{"formula": "(0001) face of wurtzite-structure ZnO after hydroxylation, carrying 5.6 OH bridges per nm²", "case": "surface Zn atom (bonded to 4 O; 1.3 Å below the adsorbate-free surface's top heavy atom; one of 2 alike) beside reacted iPrOH (split into C3H7O (on Zn) and H (on O)), surface coverage 0.92 nm⁻²", "xc": "r2SCAN+rVV10", "remark": "the slab has an unscreened polarization field; other products may be lower", "smallest bonded Zn–O distance [Å]": 1.96, "maximum bond distance r_max(Zn–O) [Å]": 2.11}